First-principles data

compound & case & theory & E$_B$(Cu 2p3/2) (E$_F$ = 0, calibrated to one experimental line) [eV] & copper 2p3/2 core-electron binding energy shift (ΔCEBE) from the same level in the substrate [eV] \\
\hline
bare Cu(100) & surface Cu atom (bonded to 8 Cu, and to O of the adsorbate; 0.1 Å above the adsorbate-free surface's top heavy atom; one of 4 alike) beside intact adsorbed O2, coverage 0.99 per nm² & PBEsol ΔSCF on r²SCAN+rVV10 geometries & 932.34 & -0.47 \\